First-principles data

Crystal; Space group; Method; Volume [Å³ per atom]
Rh4NiAgZn6; I4/mmm, No. 139; r2SCAN meta-GGA; 13.4
Hf4S; Pm-3m, No. 221; MACE-MPA-0 (machine-learned potential); 21.8
LaYAl2O6; P-3m1, No. 164; HSE06 hybrid DFT; 12.6
Rh2Pt2Ni3Al7; P4/mmm, No. 123; MS-PBEl; 13.0